Simulation summary

* Sr7Bi3O2 (I4/mmm), neutral O vacancy, 24-atom cell: r2SCAN average displacement of first-nearest-neighbor atoms away from the defect site 0.074 angstrom, max. displacement of host atoms 0.123 angstrom
* monoclinic scandium indium aluminum nitride ScIn₄AlN₆ (C2), neutral nitrogen vacancy (next to 1 Al and 3 In), 36-atom cell: r2SCAN average displacement of first-nearest-neighbor atoms away from the defect site 0.015 angstrom, max. displacement of host atoms 0.316 angstrom
* hexagonal titanium iron germanide Ti₆FeGe₂ (P6̄2m), neutral germanium vacancy, 27-atom cell: PBEsol average displacement of first-nearest-neighbor atoms away from the defect site -0.026 angstrom, max. displacement of host atoms 0.043 angstrom
* monoclinic AlIn₃NP₃ (Cm), neutral aluminum antisite on the indium site (site 2 of 6), 48-atom cell: r2SCAN average displacement of first-nearest-neighbor atoms away from the defect site -0.144 angstrom, max. displacement of host atoms 0.168 angstrom
* Sc3InAl2N6 (C2/m), neutral Sc vacancy (site 2 of 2), 36-atom cell: r2SCAN average displacement of first-nearest-neighbor atoms away from the defect site 0.089 angstrom, max. displacement of host atoms 0.131 angstrom
* trigonal Ba-Ca-Pt-Ga compound BaCaPt₂Ga₂ (P3̄m1), neutral calcium vacancy, 24-atom cell: r2SCAN average displacement of first-nearest-neighbor atoms away from the defect site -0.149 angstrom, max. displacement of host atoms 0.326 angstrom
* cubic Y-Ir-Zn compound YIrZn₄ (F4̄3m), neutral yttrium antisite on the zinc site, 24-atom cell: r2SCAN average displacement of first-nearest-neighbor atoms away from the defect site 0.136 angstrom, max. displacement of host atoms 0.170 angstrom
* Cd4SSe2Te (R3m), neutral S-on-Se antisite (site 1 of 2), 32-atom cell: r2SCAN average displacement of first-nearest-neighbor atoms away from the defect site -0.078 angstrom, max. displacement of host atoms 0.089 angstrom
* tetragonal scandium monotelluride (P4/nmm), neutral tellurium antisite on the scandium site, 32-atom cell: r2SCAN average displacement of first-nearest-neighbor atoms away from the defect site -0.014 angstrom, max. displacement of host atoms 0.743 angstrom
* MoRu4Al3 (P4/mmm), neutral Mo vacancy, 32-atom cell: r2SCAN average displacement of first-nearest-neighbor atoms away from the defect site 0.000 angstrom, max. displacement of host atoms 0.040 angstrom
* MgAg3Ga3 (R-3), neutral Ag vacancy, 28-atom cell: r2SCAN average displacement of first-nearest-neighbor atoms away from the defect site -0.125 angstrom, max. displacement of host atoms 0.758 angstrom
* In6GaTe6Se (Cm), neutral Ga-on-Te antisite (site 1 of 6), 42-atom cell: PBEsol average displacement of first-nearest-neighbor atoms away from the defect site -0.239 angstrom, max. displacement of host atoms 0.514 angstrom